Within r²SCAN, Ge<sub>3</sub>La<sub>4</sub>S<sub>12</sub> [R3c] is found to have an energy separation ΔE to the next valence band of 0.00 eV.
Ni2GeSi [P21/m] was studied in r²SCAN, where its number of 3p electrons per silicon atom in filled states equals 2.9 and its occupied Si 3p band center relative to the Fermi level equals -4.56 eV.
Within r²SCAN, Sc5ZrZn6 [Cmmm] is found to have a saturation magnetization of 0.072 T and a spin polarisation at the Fermi level of -5 %.
SrCaSn [P21/m] was studied in r²SCAN, where its linear pressure coefficient of E<sub>g</sub> equals -38.4 meV/GPa, its theoretical V(dE_g/dV) equals 1.24 eV, its theoretical derivative of the smallest direct gap with respect to ln V equals 1.24 eV and its inverse volume compressibility equals 32.2 GPa.
Within r²SCAN, Nb3VMo [C2/m] is found to have an E<sub>f</sub> of -0.04 eV atom⁻¹.
Within r²SCAN+rVV10, BiHMgRa [P3m1] is found to have a theoretical minimum direct band gap with spin-orbit coupling of 1.61 eV.
TiNbAu [P21/m] was studied in r²SCAN, where its Drude plasma frequency equals 2.97 eV, its RMS Fermi velocity equals 2.69 ×10⁵ m/s, its λ × ρ<sub>0</sub> equals 17.4 ×10⁻¹⁶ Ω m², its lowest plasma frequency ω<sub>p</sub> equals 2.27 eV, its highest plasma frequency ω<sub>p</sub> in any direction equals 3.75 eV and its product of resistivity and electron mean free path along the most favourable axis equals 12.7 ×10⁻¹⁶ Ω m².
Fe<sub>4</sub>Sb<sub>12</sub>Te [Im-3] was studied in r²SCAN, where its volume equals 23.6 Å³/atom.
Within r²SCAN, Tb2Cu(SO4)2(OH)4 [P21/c] is found to have an incompressibility of 80 GPa.
Within r²SCAN, La2Ge3Si [Pmm2] is found to have a density of states at the Fermi energy of 0.54 per eV per atom.
BrCl<sub>5</sub>Cs<sub>2</sub>Mo [I4mm] was studied in HSE06, where its maximum absolute local magnetic moment on Mo (atomic-sphere integration) equals 1.39 μB.
AlAuMn [P6<sub>3</sub>/mmc] was studied in r²SCAN, where its CIE L* equals 78, its CIELAB a* equals 1, its colour coordinate b* equals -2 and its C*<sub>ab</sub> equals 3.
NbSSe<sub>3</sub>Tl<sub>3</sub> [R3m] was studied in r²SCAN, where its E<sub>g</sub> (r2SCAN, no SOC) equals 2.10 eV.
ScSnZr<sub>3</sub> [P-1] was studied in r²SCAN (remark: metallic, and in good metals electrons carry most of the heat), where its Pugh ratio (K/G) equals 2.50, its longitudinal sound velocity equals 4.72 km s⁻¹, its transverse acoustic velocity equals 2.41 km s⁻¹, its mean sound speed equals 2.70 km s⁻¹, its Debye temperature (Θ<sub>D</sub>) equals 283 K and its minimum lattice thermal conductivity κ<sub>min</sub> equals 0.66 W/m-K.
Within r²SCAN+SOC, CuRbSe<sub>3</sub>Th [Cmcm] is found to have a spin splitting of the valence band of 0.00 meV, a k-linear spin-splitting coefficient of the valence band of 0.00 eV Å, a spin splitting of the conduction band of 0.00 meV and a spin-splitting parameter α of the conduction band of 0.00 eV Å.
Within r²SCAN, CaLa2Pd9 [P4/mmm] is found to have an imaginary part of the dielectric constant due to interband transitions at 3 eV of 16 and an imaginary part of the dielectric constant due to interband transitions at 5 eV of 11.